Crystal, System, Functional, Remark, Shift of the nitrogen 1s binding energy from that of nitrogen bonded to 2 C and one Hf in tetrakis(dimethylamino)hafnium vapour [eV], Initial-state N 1s CLS vs N bonded to 2 C and Hf in Hf(NMe2)4(g) [eV], Electronic relaxation contribution to the nitrogen 1s core-electron binding energy shift relative to N bound to 2 C and Hf in gas-phase Hf[N(CH3)2]4 [eV]
hydroxylated (001) surface of monoclinic ZrO₂ with 7.5 bridging OH groups per nm², "N atom (in C8H26HfN4; bonded to H, 2 C and Hf) of reacted Hf(NMe2)4 (turned into C8H26HfN4 (with H2 from the slab, on O)), adsorbed at a surface density of 0.93 × 10¹⁴ per cm²", r2SCAN ΔSCF on r2SCAN+rVV10 geometries, not checked against measurements; other products may be lower, 2.32, 2.86, -0.54